Simulation summary

MgZnO₂ (#156), biaxially strained by +1% in the (0001) plane; DFT-LDA; minimum optical phonon frequency ω_min at the Γ point (imaginary modes negative): 138.3 cm⁻¹; average high-frequency dielectric constant: 3.736
SnSrHf2O6 (P4/mmm); DFT (PBEsol) (remark: doubtful); electron effective mass m*: 0.47 m_0
Ti₅SnN₆ (#12); SevenNet-0 (machine-learned potential); V/N: 10.2 A^3/atom
In₄AlP₅ (#8); PET-OMAD-S (machine-learned potential); V/N: 24.3 A^3/atom
InGa₂Al₂As₅ (#8), biaxially strained by -1% in the (001) plane; r2SCAN meta-GGA; maximum distance from Ga to its first-shell neighbors: 2.463 Å; lattice strain Δd/d0 of the (001) planes: 0.766 %
NaSbSe₂ (#13); DFT (PBE); mean distance d_avg of the 6 nearest atoms from the Na site: 3.085 Å
TeSe (#139); DFT (PBEsol) (remark: doubtful); relative energy E_rel (reference: P4/mmm ordering): -19.34 meV atom⁻¹
Sr₂HfSnO₆ (#225), at a pressure of 6 GPa; SCAN; computed bandgap: 5.18 eV
GaAlN₂ (#8); GLLB-SC; electron effective mass m*: 0.27 m_0
K₂ZrWO₆ (#123), at a pressure of 6 GPa; DFT (PBEsol); computed bandgap: 0.00 eV
HgPbSe₂ (#156); PET-OMat-S (machine-learned potential); enthalpy of formation: -0.28 eV/atom
PrVB₂ (#62); DFT (PBE); enthalpy of formation: -0.04 eV/atom